Calculated properties

harmonic transition-state theory on r²SCAN+rVV10//rev-vdW-DF2 gives the splitting of surface-bound Si2H6 into adsorbed SiH3SiH2 and one hydrogen adatom on the silicon-terminated (112) face of tetragonal MoSi2 precovered with 5.6 iodine atoms per square nanometer (1.24 nm² surface supercell) (remark: the same calculation in rev-vdW-DF2 missed its lab check on clean surfaces' barriers; the surface itself rearranges; the layer rearranges into a higher form than its reference, and a lower one may exist; the barrier may be far too high, as the path may not begin at the reactant's lowest pose; the search may have missed a lower arrangement of the layer) a log10 of the backward rate constant in s⁻¹ (300 °C, per site at unit coverages) of 3.8.
harmonic transition-state theory on r²SCAN+rVV10//rev-vdW-DF2 gives the reaction RhCl(PF3)2* + Al* → Rh(PF3)2* + AlCl* on Rh(211) (remark: the same calculation in rev-vdW-DF2 missed its lab check on barriers; the barrier may be far too high, as the path may not begin at the reactant's lowest pose; the path may not begin at the reactant's pose; the slab's lower magnetic state isn't used; further bonds break past the saddle) a log10 of the backward rate constant in s⁻¹ (300 °C, per site at unit coverages) of 0.8.
harmonic transition-state theory on optB88-vdW//rev-vdW-DF2 predicts that the decomposition of *HCOOH to *HCO and *OH on CO-modified Mo(110) (CO coverage 7.1 nm⁻²) (1.12 nm² surface supercell) (remark: the same calculation in rev-vdW-DF2 missed its lab check on clean surfaces' barriers; the layer rearranges into a higher form than its reference, and a lower one may exist) has a log10 of the backward rate constant in s⁻¹ (300 °C, per site at unit coverages) of -0.8.
harmonic transition-state theory on r²SCAN+rVV10//rev-vdW-DF2 predicts that the reaction Ir(EtCp)(chd)* → Ir(cyclo[C(CHCH3)CHCHCHCH])(chd)* + H* on Ir(111) (chd: 1,3-cyclohexadiene) (remark: the same calculation in rev-vdW-DF2 missed its lab check on barriers; an adsorbate's ring lies on the surface, and has nearly left its metal) has a log10 of the backward rate constant in s⁻¹ (300 °C, per site at unit coverages) of -19.7.
harmonic transition-state theory on RPBE//rev-vdW-DF2 gives the O2* → 2O* step on Ru(10-15) precovered with 2,3-dimethylbutadiene (dmbd) at 1.2 per nm² (1.69 nm² cell, dmbd: 2,3-dimethylbutadiene) a log10 of the backward rate constant in s⁻¹ (300 °C, per site at unit coverages) of -17.5.
harmonic transition-state theory on optB88-vdW//rev-vdW-DF2 predicts that the reaction Si2H6* → 2 SiH3* on Ni-terminated δ-Ni2Si(100) (axes b < a < c) precovered with 13.4 Si per nm² (1.05 nm² surface supercell) (remark: the same calculation in rev-vdW-DF2 missed its lab check on clean surfaces' barriers; the surface itself rearranges) has a log10 of the backward rate constant in s⁻¹ (300 °C, per site at unit coverages) of -10.3.